DFT results

InGaZnO₄ with an amorphous structure, O atom (bonded to 3 In and 1 Zn at 2.08 to 2.21 Å), defect-free, quenched sample 5 by r²SCAN with semicore states (remark: such values missed their lab check; a learned potential made the glass) => quadrupole coupling C_Q of ¹⁷O 3.22 MHz